Relaxed structures from a DFT study of Cr on Al's site at the threading mixed (a+c) dislocation in AlN (P63mc)

They can include metastable forms and reference structures, such as a clean host or a free molecule. Learned potentials proposed many of the starting structures, and made any amorphous part.

The defect in the dipole's cell (Al335CrN336, charge -1, net moment 4 μB), relaxed in r2SCAN:
672
Lattice="18.421 -18.8895 1.8583 18.7425 18.8895 -2.6399 0 0 9.9566" pbc="T T T"
N 16.705 11.744 -1.474
N 22.89 11.657 -1.548
Al 27.51 7.215 -1.403
N 19.827 11.698 -1.429
N 15.295 14.505 -1.373
Al 25.943 9.847 -1.269
N 18.459 14.42 -1.256
N 21.549 14.377 -1.286
Al 24.445 7.206 -1.072
Al 13.499 9.948 -1.144
Al 26.092 4.578 -1.03
Al 15.113 7.207 -0.993
Al 22.877 9.871 -0.999
Al 24.46 12.518 -1.022
N 20.381 17.097 -0.984
N 17.297 17.153 -0.98
Al 18.263 7.216 -0.879
Al 21.373 7.202 -0.904
Al 16.655 9.923 -0.94
Al 19.787 9.896 -0.891
Al 15.136 12.661 -0.938
Al 27.899 2.027 -0.751
Al 16.839 4.516 -0.79
Al 19.966 4.519 -0.759
Al 23.05 4.519 -0.83
Al 18.296 12.602 -0.799
Al 21.402 12.57 -0.826
Al 34.483 0.992 -0.665
Al 31.394 1.28 -0.668
Al 24.856 1.851 -0.658
Al 18.687 1.819 -0.568
Al 21.777 1.819 -0.588
Al 16.944 15.337 -0.612
Al 20.058 15.284 -0.585
Al 29.58 -0.48 -0.518
N 31.877 4.725 -0.469
Al 23.598 -0.877 -0.364
Al 26.67 -0.798 -0.367
Al 18.892 18.011 -0.288
Al 33.366 3.739 -0.175
Al 25.464 -3.56 -0.09
Al 9.439 0.45 -0.068
N 30.383 -4.286 -0.012
N 7.095 4.415 -0.014
Al 28.652 -3.446 0.129
Al 6.547 0.776 0.053
Al 3.488 0.867 0.055
Al 27.195 -6.239 0.201
Al 13.181 -3.684 0.236
N 8.837 7.102 0.31
Al 5.427 3.537 0.385
N 29.021 4.631 0.395
N 10.375 4.271 0.486
N 27.446 7.246 0.474
N 10.409 9.919 0.469
Al 30.357 -6.121 0.557
N 8.713 -4.671 0.63
Al 8.618 3.433 0.604
N 25.899 9.88 0.615
Al 11.768 -6.377 0.705
Cr 30.633 3.575 0.733
Al 7.195 6.208 0.704
N 11.967 7.118 0.662
N 7.17 -7.28 0.791
N 26.06 4.555 0.847
N 24.42 7.209 0.815
N 13.522 9.947 0.773
N 32.634 -1.587 0.902
Al 29.035 6.377 0.887
N 15.128 7.194 0.92
N 22.852 9.887 0.893
N 24.41 12.559 0.865
Al 10.26 -9.027 0.974
Al 10.269 -3.888 0.996
N 13.681 4.412 0.972
Al 10.363 6.126 1.05
N 18.271 7.209 1.025
N 21.369 7.2 0.991
Al 27.476 8.998 1.038
N 16.664 9.924 0.967
N 19.78 9.904 1.008
N 15.156 12.67 0.972
Al 32.228 -3.402 1.096
N 27.912 1.932 1.126
N 16.858 4.496 1.118
N 19.978 4.505 1.141
N 23.05 4.505 1.063
N 18.285 12.619 1.103
N 21.371 12.595 1.07
Al 8.743 -6.422 1.2
N 5.815 -4.578 1.163
N 34.51 1.032 1.242
N 31.449 1.367 1.247
N 24.867 1.819 1.242
Al 11.939 8.976 1.205
N 12.503 1.612 1.336
N 15.61 1.763 1.323
N 18.706 1.801 1.335
N 21.792 1.8 1.313
Al 25.997 6.339 1.317
N 20.012 15.317 1.316
N 16.906 15.355 1.293
N 29.554 -0.526 1.352
Al 27.65 3.736 1.392
Al 13.558 6.26 1.426
Al 24.413 8.981 1.375
Al 13.517 11.789 1.366
N 7.791 -1.972 1.498
N 20.531 -0.909 1.546
N 23.612 -0.903 1.536
N 26.671 -0.844 1.528
Al 12.164 3.439 1.548
Al 15.077 9.025 1.466
Al 22.909 11.651 1.54
N 4.719 -1.838 1.6
N 11.324 -1.328 1.638
N 14.358 -0.994 1.641
N 17.445 -0.918 1.578
Al 34.254 -0.795 1.591
Al 16.717 6.316 1.605
Al 19.844 6.311 1.642
Al 22.936 6.303 1.553
Al 18.222 9.014 1.586
Al 21.334 8.989 1.557
Al 16.69 11.728 1.595
Al 19.826 11.687 1.649
N 18.851 18.049 1.611
N 22.322 -14.388 1.706
N 19.206 -14.339 1.712
Al 7.377 -3.753 1.725
N 22.351 -3.62 1.748
Al 15.326 3.583 1.726
Al 24.63 3.631 1.657
N 33.342 3.798 1.717
Al 15.258 14.458 1.688
N 19.25 -3.615 1.763
N 25.484 -3.596 1.818
Al 31.312 -0.499 1.755
N 9.413 0.482 1.794
Al 18.457 3.614 1.786
Al 21.558 3.611 1.765
Al 18.434 14.393 1.817
Al 21.535 14.355 1.796
Al 18.832 -17.978 1.93
N 16.16 -14.268 1.851
N 20.931 -11.686 1.866
N 24.08 -11.735 1.933
N 22.551 -9.019 1.939
N 20.943 -6.317 1.883
N 24.07 -6.321 1.928
N 16.179 -3.633 1.868
N 6.557 0.815 1.943
Al 26.473 0.993 1.9
Al 29.57 1.416 1.937
N 17.831 -11.643 1.953
N 19.43 -8.991 1.955
N 17.846 -6.308 1.962
Al 4.384 -3.647 1.976
N 28.675 -3.472 2.029
Al 14.131 0.834 2.017
N 3.509 0.895 1.954
Al 17.203 0.898 2
Al 20.289 0.906 1.988
Al 23.379 0.917 1.955
Al 33.052 2.009 2.004
N 16.341 -8.977 2.119
N 25.697 -9.025 2.066
N 27.222 -6.259 2.111
N 13.155 -3.756 2.102
Al 17.275 17.121 2.094
Al 20.353 17.071 2.091
Al 20.725 -15.297 2.202
N 14.755 -11.602 2.217
N 14.78 -6.338 2.181
Al 19.026 -1.803 2.219
Al 22.112 -1.801 2.199
Al 25.205 -1.764 2.216
Al 28.306 -1.619 2.216
Al 11.172 0.521 2.182
Al 17.652 -15.258 2.273
Al 15.953 -1.824 2.289
Al 9.49 -1.498 2.336
Al 6.338 -1.021 2.277
Al 3.232 -0.926 2.327
N 5.45 3.572 2.292
Al 19.365 -12.582 2.436
Al 22.47 -12.617 2.421
N 13.264 -8.964 2.434
Al 20.822 -4.507 2.387
Al 23.944 -4.497 2.416
Al 12.904 -1.967 2.398
Al 20.982 -9.903 2.509
Al 19.407 -7.201 2.525
Al 22.511 -7.211 2.502
N 30.407 -6.134 2.479
Al 17.746 -4.507 2.458
N 8.632 3.435 2.494
Al 16.301 -12.536 2.607
N 11.717 -11.582 2.649
Al 17.895 -9.881 2.606
Al 24.106 -9.928 2.56
Al 25.653 -7.191 2.612
N 11.714 -6.337 2.583
Al 27.125 -4.406 2.567
Al 2.022 1.801 2.648
N 7.224 6.226 2.613
Al 16.345 -7.205 2.687
Al 14.722 -4.551 2.654
Al 8.189 1.59 2.65
Al 5.105 1.741 2.652
N 30.331 3.622 2.652
Al 27.248 -9.943 2.759
N 10.143 -3.656 2.765
Al 31.873 4.604 2.751
N 28.941 6.379 2.767
Al 14.831 -9.861 2.859
N 10.203 -8.99 2.853
Al 28.802 -7.114 2.874
N 27.419 8.987 2.924
Al 13.264 -12.525 2.986
Al 13.296 -7.208 3.003
N 32.168 -3.44 2.972
Al 7.096 4.375 3.048
N 10.419 6.126 2.972
N 8.687 -6.36 3.079
Al 11.704 -4.552 3.1
Al 30.425 -4.291 3.074
N 11.974 8.962 3.122
N 25.926 6.313 3.208
Al 11.788 -9.857 3.254
N 27.48 3.652 3.26
N 13.585 6.244 3.336
N 24.369 8.969 3.264
N 13.544 11.792 3.284
Al 10.262 -7.249 3.447
N 12.144 3.45 3.44
Al 29.02 4.635 3.443
N 22.887 6.282 3.448
Al 8.807 7.09 3.37
N 15.094 9.021 3.377
N 22.889 11.658 3.43
N 34.223 -0.765 3.483
N 16.711 6.302 3.51
N 19.816 6.295 3.543
N 18.219 9.012 3.49
N 21.312 8.984 3.454
Al 10.381 9.916 3.531
N 16.705 11.743 3.504
N 19.827 11.698 3.549
N 7.279 -3.665 3.592
N 31.29 -0.539 3.622
N 15.302 3.562 3.633
N 24.54 3.59 3.55
Al 10.422 4.299 3.572
Al 27.484 7.241 3.579
N 15.295 14.503 3.605
Al 8.832 -4.626 3.747
N 18.419 3.589 3.69
N 21.5 3.579 3.664
Al 11.949 7.129 3.722
Al 25.936 9.856 3.71
N 18.459 14.419 3.722
N 21.549 14.377 3.692
N 18.854 -17.949 3.832
N 26.418 0.94 3.803
N 29.502 1.275 3.822
Al 13.499 9.948 3.835
Al 7.219 -7.262 3.887
N 4.319 -3.602 3.868
N 14.104 0.8 3.913
N 17.166 0.865 3.9
N 20.243 0.872 3.889
N 23.325 0.876 3.856
N 33.03 2.052 3.884
Al 24.436 7.208 3.905
Al 32.63 -1.648 3.973
Al 13.658 4.455 4.033
Al 26.058 4.576 3.955
Al 15.112 7.207 3.985
Al 16.654 9.923 4.038
Al 22.874 9.873 3.98
Al 24.457 12.521 3.956
Al 15.136 12.66 4.041
N 20.381 17.097 3.994
N 17.298 17.15 3.997
N 20.742 -15.269 4.106
N 18.984 -1.836 4.118
N 22.071 -1.835 4.1
N 25.167 -1.807 4.118
N 28.253 -1.704 4.114
N 11.154 0.554 4.058
Al 23.035 4.52 4.15
Al 18.261 7.216 4.099
Al 21.369 7.203 4.074
Al 19.786 9.896 4.087
N 17.655 -15.225 4.17
N 15.912 -1.862 4.185
N 9.429 -1.385 4.239
N 6.281 -0.967 4.18
N 3.181 -0.881 4.228
Al 27.882 2.027 4.228
Al 16.838 4.516 4.189
Al 19.961 4.519 4.219
Al 18.296 12.602 4.179
Al 21.401 12.57 4.152
N 19.368 -12.559 4.333
N 22.485 -12.594 4.324
Al 5.829 -4.6 4.26
N 20.792 -4.529 4.287
N 23.926 -4.521 4.323
N 12.884 -2.021 4.278
Al 34.483 0.986 4.318
Al 31.391 1.249 4.281
Al 24.847 1.849 4.323
N 20.979 -9.893 4.409
N 19.384 -7.207 4.422
N 22.503 -7.218 4.406
N 17.704 -4.533 4.352
Al 12.504 1.676 4.406
Al 15.594 1.793 4.397
Al 18.686 1.819 4.411
Al 21.773 1.819 4.391
Al 16.944 15.335 4.366
Al 20.058 15.284 4.394
N 16.291 -12.507 4.495
N 17.878 -9.87 4.499
N 24.118 -9.924 4.468
N 25.661 -7.207 4.526
N 14.661 -4.584 4.538
N 27.118 -4.448 4.484
Al 29.573 -0.503 4.484
N 8.139 1.654 4.542
N 1.982 1.843 4.547
Al 17.366 -17.037 4.554
N 16.304 -7.213 4.576
Al 7.738 -2.045 4.597
Al 20.513 -0.891 4.623
Al 23.596 -0.88 4.614
Al 26.666 -0.806 4.611
N 5.067 1.788 4.551
N 31.884 4.711 4.628
N 27.276 -9.955 4.676
N 14.796 -9.856 4.745
Al 4.688 -1.87 4.677
Al 11.292 -1.212 4.733
Al 14.344 -0.953 4.717
Al 17.43 -0.895 4.655
Al 18.891 18.011 4.691
Al 19.231 -14.371 4.793
Al 22.338 -14.417 4.779
N 28.833 -7.137 4.792
Al 19.238 -3.598 4.841
Al 22.333 -3.6 4.822
Al 33.402 3.715 4.831
Al 16.177 -14.308 4.934
N 13.225 -12.499 4.876
Al 20.941 -11.7 4.944
N 13.24 -7.23 4.888
Al 25.462 -3.564 4.889
Al 9.438 0.45 4.91
Al 17.858 -11.662 5.039
Al 24.073 -11.747 5.001
Al 19.439 -8.991 5.036
Al 22.544 -9.017 5.013
Al 17.851 -6.297 5.045
Al 20.936 -6.305 4.96
Al 24.053 -6.305 5.001
N 11.62 -4.63 4.969
N 30.381 -4.288 4.966
Al 16.179 -3.609 4.953
Al 6.547 0.776 5.031
Al 3.488 0.866 5.033
N 7.095 4.415 4.964
N 11.736 -9.867 5.135
Al 25.677 -9.024 5.133
Al 28.649 -3.452 5.11
Al 16.365 -8.981 5.206
Al 27.194 -6.241 5.179
Al 13.181 -3.683 5.214
Al 14.8 -11.636 5.299
N 10.203 -7.274 5.327
Al 14.801 -6.322 5.275
N 28.93 4.689 5.29
N 8.837 7.102 5.288
Al 5.427 3.537 5.363
N 10.409 9.92 5.447
Al 13.308 -8.986 5.53
Al 30.357 -6.122 5.535
N 10.375 4.271 5.465
N 27.432 7.265 5.46
N 8.712 -4.668 5.608
Al 8.618 3.433 5.582
Al 30.513 3.906 5.573
N 11.967 7.118 5.64
N 25.894 9.887 5.595
Al 11.772 -11.622 5.745
Al 11.767 -6.374 5.682
Al 7.195 6.208 5.682
N 7.168 -7.275 5.768
N 26.053 4.561 5.837
N 24.413 7.213 5.792
N 13.522 9.947 5.752
N 24.408 12.562 5.844
Al 10.253 -9.02 5.949
N 32.636 -1.593 5.879
Al 29.015 6.416 5.875
N 15.127 7.194 5.898
N 16.664 9.925 5.946
N 22.849 9.889 5.872
Al 10.269 -3.884 5.974
N 13.68 4.412 5.95
N 23.046 4.508 6.042
Al 10.364 6.126 6.028
N 18.27 7.209 6.003
N 21.366 7.201 5.97
Al 27.471 9.013 6.024
N 19.779 9.905 5.987
N 21.37 12.596 6.049
N 15.155 12.671 5.951
N 5.814 -4.576 6.142
Al 32.229 -3.405 6.076
N 27.941 1.974 6.108
N 16.857 4.496 6.097
N 19.977 4.506 6.12
N 18.284 12.619 6.082
Al 8.741 -6.418 6.178
N 34.509 1.024 6.219
N 31.457 1.341 6.179
N 24.874 1.823 6.22
Al 11.939 8.976 6.183
N 29.553 -0.531 6.345
N 12.503 1.611 6.314
N 15.61 1.763 6.301
N 18.706 1.801 6.313
N 21.795 1.801 6.291
Al 25.986 6.348 6.299
Al 13.517 11.789 6.345
N 20.012 15.317 6.295
N 16.907 15.356 6.271
Al 27.645 3.769 6.401
Al 13.558 6.26 6.404
Al 15.076 9.025 6.444
Al 24.409 8.985 6.354
N 17.327 -16.996 6.451
N 7.791 -1.97 6.476
N 20.531 -0.909 6.524
N 23.612 -0.901 6.514
N 26.673 -0.836 6.503
Al 12.164 3.439 6.527
Al 22.933 6.305 6.533
Al 21.333 8.989 6.536
Al 22.907 11.652 6.519
N 4.719 -1.837 6.579
N 11.324 -1.328 6.616
N 14.358 -0.994 6.619
N 17.445 -0.919 6.556
Al 34.255 -0.8 6.57
Al 24.625 3.632 6.636
Al 16.717 6.316 6.583
Al 19.842 6.312 6.621
Al 18.222 9.014 6.565
Al 16.69 11.729 6.573
Al 19.825 11.688 6.628
N 18.851 18.049 6.589
N 22.322 -14.388 6.683
N 19.206 -14.338 6.688
Al 7.376 -3.751 6.704
N 19.25 -3.614 6.741
N 22.352 -3.619 6.727
Al 31.311 -0.504 6.73
Al 15.326 3.583 6.704
Al 21.556 3.611 6.744
N 33.401 3.773 6.697
Al 15.257 14.461 6.667
N 16.151 -14.267 6.82
N 20.932 -11.686 6.844
N 16.179 -3.633 6.847
N 25.485 -3.592 6.797
N 9.413 0.482 6.772
Al 18.456 3.614 6.765
Al 18.434 14.393 6.796
Al 21.534 14.355 6.775
Al 18.831 -17.979 6.91
N 24.081 -11.735 6.911
N 17.834 -11.643 6.931
N 19.432 -8.991 6.933
N 22.551 -9.019 6.917
N 17.847 -6.307 6.94
N 20.944 -6.317 6.861
N 24.07 -6.32 6.906
N 6.557 0.816 6.921
N 3.509 0.895 6.932
Al 23.385 0.919 6.933
Al 26.496 1.004 6.869
Al 29.626 1.474 6.898
N 25.697 -9.025 7.044
Al 4.384 -3.646 6.954
N 28.673 -3.473 7.01
Al 14.131 0.834 6.995
Al 17.203 0.898 6.979
Al 20.291 0.906 6.966
Al 33.038 1.997 6.975
N 16.344 -8.975 7.096
N 27.222 -6.259 7.09
N 13.156 -3.756 7.081
Al 17.276 17.121 7.073
Al 20.354 17.071 7.069
Al 17.652 -15.255 7.245
Al 20.725 -15.296 7.18
N 14.769 -11.593 7.183
N 14.781 -6.338 7.159
Al 19.026 -1.803 7.197
Al 22.113 -1.8 7.177
Al 25.208 -1.757 7.194
Al 28.305 -1.618 7.195
Al 11.172 0.522 7.16
Al 15.953 -1.824 7.267
Al 9.489 -1.496 7.314
Al 6.337 -1.02 7.255
Al 3.232 -0.926 7.306
N 5.451 3.572 7.271
N 30.402 3.648 7.347
Al 19.367 -12.581 7.415
Al 22.471 -12.617 7.399
N 13.266 -8.966 7.414
Al 17.746 -4.506 7.436
Al 20.823 -4.507 7.365
Al 23.945 -4.494 7.394
Al 12.903 -1.967 7.377
Al 20.983 -9.903 7.487
Al 24.107 -9.928 7.539
Al 19.408 -7.2 7.503
Al 22.511 -7.21 7.48
N 30.407 -6.133 7.457
Al 27.124 -4.406 7.546
N 8.632 3.435 7.472
Al 16.307 -12.536 7.585
N 11.713 -11.581 7.62
Al 17.898 -9.88 7.584
Al 25.653 -7.191 7.591
N 11.715 -6.337 7.561
Al 14.722 -4.551 7.632
Al 8.189 1.591 7.629
Al 5.105 1.742 7.63
Al 2.022 1.802 7.626
N 7.224 6.226 7.592
Al 27.248 -9.943 7.737
Al 16.346 -7.203 7.665
N 10.144 -3.656 7.744
Al 31.944 4.597 7.673
Al 14.839 -9.853 7.838
N 10.202 -8.987 7.83
N 28.977 6.329 7.755
Al 28.802 -7.114 7.852
N 27.429 8.973 7.906
Al 13.292 -12.461 7.965
Al 13.297 -7.208 7.982
N 32.166 -3.436 7.952
Al 7.097 4.375 8.026
N 10.419 6.126 7.951
N 8.686 -6.359 8.057
Al 11.705 -4.552 8.079
Al 30.424 -4.29 8.052
N 11.974 8.962 8.1
Al 11.786 -9.852 8.232
N 25.936 6.313 8.183
N 24.372 8.967 8.242
N 27.559 3.68 8.268
N 13.585 6.244 8.315
Al 8.807 7.091 8.348
N 13.544 11.793 8.262
Al 10.262 -7.247 8.425
N 12.145 3.45 8.419
N 22.893 6.282 8.428
N 15.094 9.021 8.355
N 21.313 8.983 8.432
N 34.226 -0.765 8.463
N 24.564 3.592 8.526
Al 29.18 4.569 8.486
N 16.712 6.302 8.489
N 19.818 6.295 8.521
N 18.22 9.012 8.468
Al 10.381 9.917 8.509
N 7.279 -3.665 8.571
N 31.3 -0.515 8.605
N 15.303 3.562 8.611
N 21.509 3.58 8.643
Al 10.422 4.299 8.55
Al 8.832 -4.626 8.725
N 18.422 3.589 8.668
Al 11.949 7.129 8.7
N 18.854 -17.95 8.811
N 4.319 -3.601 8.847
N 23.33 0.879 8.834
N 26.429 0.95 8.77
N 29.529 1.317 8.776
Al 7.217 -7.258 8.867
N 14.104 0.8 8.891
N 17.167 0.865 8.878
N 20.245 0.873 8.867
N 33.03 2.047 8.858
Al 32.63 -1.637 8.953
N 11.154 0.553 9.036
Al 13.658 4.455 9.011
N 20.747 -15.269 9.083
N 17.669 -15.225 9.141
N 18.984 -1.835 9.096
N 22.073 -1.833 9.079
N 25.171 -1.801 9.096
N 28.259 -1.69 9.091
Al 5.828 -4.598 9.239
N 15.912 -1.862 9.164
N 9.429 -1.384 9.217
N 6.281 -0.966 9.158
N 3.181 -0.881 9.207
N 19.371 -12.559 9.312
N 22.486 -12.593 9.302
N 17.704 -4.532 9.33
N 20.793 -4.528 9.266
N 23.927 -4.518 9.301
N 12.883 -2.022 9.256
N 20.98 -9.893 9.388
N 24.118 -9.923 9.447
N 19.385 -7.206 9.4
N 22.503 -7.217 9.384
Al 12.504 1.676 9.384
Al 15.595 1.793 9.375
Al 17.364 -17.036 9.529
N 16.298 -12.509 9.473
N 17.88 -9.869 9.476
N 25.662 -7.205 9.504
N 14.661 -4.585 9.517
N 27.12 -4.444 9.462
N 8.139 1.654 9.52
N 1.983 1.843 9.525
N 5.067 1.788 9.53
N 16.305 -7.213 9.555
Al 7.738 -2.044 9.575
Al 17.43 -0.895 9.633
Al 20.514 -0.89 9.601
N 27.276 -9.954 9.654
N 14.802 -9.858 9.724
Al 4.688 -1.87 9.656
Al 11.292 -1.212 9.711
Al 14.344 -0.953 9.695
Al 19.238 -14.372 9.771
Al 22.34 -14.417 9.757
N 13.245 -12.486 9.823
N 28.833 -7.136 9.771
Al 19.238 -3.597 9.82
Al 22.334 -3.599 9.8
Al 16.205 -14.31 9.924
Al 20.942 -11.699 9.922
N 13.241 -7.233 9.865
Al 20.936 -6.304 9.938
N 11.621 -4.633 9.947
Al 16.179 -3.609 9.931
Al 17.862 -11.661 10.017
Al 24.074 -11.747 9.979
Al 19.44 -8.991 10.014
Al 22.545 -9.016 9.991
Al 17.851 -6.297 10.024
Al 24.053 -6.303 9.979
N 11.74 -9.878 10.112
Al 25.677 -9.023 10.111
Al 16.367 -8.981 10.187
Al 14.809 -11.637 10.289
N 10.205 -7.28 10.305
Al 14.801 -6.323 10.254
Al 13.31 -8.989 10.508
Al 11.796 -11.637 10.731
N 17.329 -16.995 11.427
